Calculated properties

1. Zn4Pb3Se3Te4 in #160, lattice parameters set to Zn4Hg3Se3Te4 values: vdW-DF2 calculated VBM–CBM gap 0.16 eV
2. Mn3Cr5Fe3Si5 in R3m, +3% biaxial strain in the (0001) plane: PET-OMat-S (machine-learned potential) volume per atom 11.9 Å3/atom